Simulation summary

Compound, Method, Remark, Standard deviation over samples of the long-range migration barrier from the deepest site (charge +2) [eV]
an O vacancy in amorphous InGaZnO4 of low density (4.75 g/cm³), DD-PBE0, a learned potential made the glass; not checked against measurements, 0.19
oxygen vacancy (V_O) in amorphous gallium zinc oxide with Ga:Zn = 1:5, HISS, a learned potential made the glass; not checked against measurements, 0.11